Computed values

formula, symmetry, case, method, remark, lowest optical phonon at the zone centre (negative if imaginary) [cm⁻¹]
titanium diselenide, "P3̄m1, trigonal", at the lattice parameters of SnSe₂, PBE+D3(BJ), -, -38.06
CdZn3STe3, Pm, -, Stillinger-Weber (force field), -, 56.04
Li₃LaBi₂, "P3̄m1, trigonal", "+2% (0001) biaxial strain, out-of-plane dimension fixed", RPBE, -, 55.77
ordered Ga₀.₂₅In₀.₂₅Al₀.₅N, "P2/m, monoclinic", -, MACE-MPA-0 (machine-learned potential), -, 96.70
ZrTi₂N₃, "I4/mmm, tetragonal", "+2% (001) biaxial strain, out-of-plane dimension fixed", PET-MAD-S 1.6 (machine-learned potential), -, 158.6
Hg₂Zn₄Se₃Te₃, "P3m1, trigonal", -, r2SCAN, -, 18.59
ordered ZnSe₀.₅Te₀.₅, "R3m, rhombohedral", uniaxial [0001] strain of -1%, PBEsol, -, 44.20
TiCuAl₂, "Imm2, orthorhombic", -, PET-OMat-S (machine-learned potential), -, 144.1
ordered LaCl₁.₅Br₁.₅, "P6̄, hexagonal", -, PBEsol, -, 77.26
In₃BN₄, "Cm, monoclinic", -, LDA, -, -459.2
In4P3As, P3m1, -, GFN1-xTB (tight binding), -, 28.93
VTa, Cmmm, -, PBEsol, -, 135.3
ordered AlP₀.₂₅As₀.₇₅, "Cm, monoclinic", -, r2SCAN, -, 80.96
ordered In₀.₂₅Ga₀.₇₅Se₀.₇₅S₀.₂₅, "P3m1, trigonal", -, PET-MAD-S 1.6+D3(BJ) (machine-learned potential), -, 20.17
4H-Ag, P63/mmc, -, rev-vdW-DF2, -, 51.21
Hf2Zr2TiS10, R-3m, -, SevenNet-l3i5 (machine-learned potential), -, 16.19
scandium chloride, "R3̄, rhombohedral", (0001) plane strained biaxially by +1.5%, PBE+D3(BJ), -, 77.82
PdAuSn₈, "C222, orthorhombic", -, PET-OMat-S (machine-learned potential), -, 33.64
Ni3Cu3InBi, Pm, -, SevenNet-l3i5 (machine-learned potential), doubtful: it relaxed to a cell whose proportions differ from the given one's by over 8%, 37.04
ordered Ge₀.₉Si₀.₁, "I4̄m2, tetragonal", applied [100]–[001] shear of +2.25%, GFN1-xTB (tight binding), -, 50.05
ordered GaP₀.₅As₀.₅, "P3m1, trigonal", at the lattice parameters of In₂PAs, GFN1-xTB (tight binding), -, 66.10
YHfC₂, "R3̄m, rhombohedral", -, PET-MAD-S 1.6 (machine-learned potential), -, 140.7
Al2NP, P-4m2, +1.6% biaxial strain in the (110) plane, PET-OMAD-S (machine-learned potential), -, 210.1
YGa₂AlN₄, "I4̄m2, tetragonal", -, PET-OMAD-S (machine-learned potential), -, -239.6